Simulation summary

| crystal | symmetry | case | functional | remark | result |
|---|---|---|---|---|---|
| Pd6TeSe5 | R32 | - | PBEsol | - | density of states within about 0.4 eV of the Fermi energy 0.540 states/eV per atom; ΔH_mix relative to PdSe (P63/mmc) and PdTe (P63/mmc) 8.260 meV atom⁻¹ |
| θ-Al2Cu | I4/mcm | Cd substituting for Al, 1 in 16 | PBE | - | density of states within about 0.4 eV of the Fermi energy 0.362 states/eV per atom |
| AlGaNP | Pmm2 | S_{P} defect, substituted fraction x = 1/8 | PBE | - | density of states within about 0.4 eV of the Fermi energy 0.071 states/eV per atom |
| Cr2Ti3ZrN6 | P2/m | C_{N} defect (next to 4 Cr and 2 Ti), C doping level: 8.33% | LAK | doubtful | density of states within about 0.4 eV of the Fermi energy 0.343 states/eV per atom; spin polarization near EF -12.54 %; total spin moment per cell 7.882 μ_B; highest spin magnetic moment among all atomic sites 2.455 μ_B |
| MoNbZr2N4 | Pmm2 | - | LDA | - | density of states within about 0.4 eV of the Fermi energy 0.386 states/eV per atom |
| Mo3WN4 | P-3m1 | - | LDA | - | density of states within about 0.4 eV of the Fermi energy 0.407 states/eV per atom |
| stannite-type SnFeCu2Se4 | - | V_{Sn}^{0} defect, supercell size: 32 atoms | r²SCAN | - | density of states within about 0.4 eV of the Fermi energy 0.443 states/eV per atom; spin polarization near EF 26.56 %; highest spin magnetic moment among all atomic sites 3.406 μ_B |
| CrTiC2 | R-3m | - | LDA (VWN) | - | density of states within about 0.4 eV of the Fermi energy 0.559 states/eV per atom |